At the MACE-MPA-0 (machine-learned potential) level, Pb2Hg3SeTe4 [I4mm] shows a mean atomic volume of 31.9 A^3/atom.